First-principles data

B2 MgY (space group Pm-3m) was studied in BLYP, where its D(E) averaged from about 0.2 eV below to about 0.2 eV above E_F equals 1.316 states/eV per atom, its average Fermi velocity equals 2.679 10⁵ m/s, its G_Hill equals 21.55 GPa, its E_VRH equals 55.27 GPa, its c11 equals 53.71 GPa and its c12 equals 36.63 GPa. As measured, MgY (Pm-3m) has a shear modulus of 26.8 GPa (Voigt average from measured stiffnesses), a C11 of 53.3 GPa and a C12 of 36.4 GPa.